ordered Mg0.5Cd0.5S0.5Se0.5 (space group P3m1, no. 156), on the lattice of MgZnSSe; hybrid DFT (HSE06); theoretical Eg (direct): 2.635 eV